Computed values

Crystal  Space group  Theory  Remark  ΔE_f [eV per atom]
Na2GeMoN4  I-4  r2SCAN  -  -0.45
FeCo4Ni2 intermetallic  R3m  SevenNet-0 (machine-learned potential)  -  0.03
LaYCo2CSi2  Cm  PBEsol  -  -0.68
C2H4N2Se2  P21/c  PBEsol+D3  doubtful: it includes the strain energy of another functional's geometry  0.10
tin zinc selenide SnZnSe2  P4/mmm  PBEsol  -  -0.35
Ni6Au2Sn4BiSb  P1  r2SCAN  -  -0.10
CrRh6Sn intermetallic  P4/mmm  MS1  -  -0.24
LiIn2F6  P321  PBEsol+D3(BJ)  doubtful: it includes the strain energy of another functional's geometry  -2.41
magnesium mercury zinc sulfide Mg2Hg2Zn3S7  Cm  PBEsol  -  -0.79
strontium cobalt bismuth oxide Sr2CoBiO6  I4/m  LDA  doubtful: it includes the strain energy of another functional's geometry  -2.12
PbSiC3  R3m  rMS-RPBEl  doubtful: it includes the strain energy of another functional's geometry  1.16
ruthenium palladium iridium silicide RuPd3Ir2Si3  Ima2  PBEsol  -  -0.53
SbB3N2P2  P3m1  MACE-MPA-0 (machine-learned potential)  doubtful: it relaxed to a cell whose proportions differ from the given one's by over 8%  -0.03
CCl3F3Si  C2/m  r2SCAN+D3(BJ)  -  -1.59
thallium niobium oxide TlNbO4  P2/c  SevenNet-0 (machine-learned potential)  -  -1.80
TiIrCoCu intermetallic  F-43m  HSE06  doubtful: it includes the strain energy of another functional's geometry  -0.39